Formula & Space group & Case & Functional & Remark & Energy relative to the P213 structure [meV/atom] \\
\hline
RuGe & No. 194 & starting from the NiAs-type structure & RPA@r2SCAN & - & 180.7 \\
SrPtPb & P-6m2 & - & WC & doubtful: it includes the strain energy of another functional's geometry & -35.61 \\
NiGe & No. 139 & - & MACE-MPA-0 (machine-learned potential) & - & 12.25 \\
PtTi & R-3m & - & HISS & doubtful: it includes the strain energy of another functional's geometry & 289.3 \\
TaGe & No. 194 & - & LDA & doubtful: it includes the strain energy of another functional's geometry & 171.9 \\
B2 CoAl & Pm-3m & - & EAM (force field) & - & -178.4 \\
PtSbSe & Pmn21 & - & HSE06 & doubtful: it includes the strain energy of another functional's geometry & 24.18 \\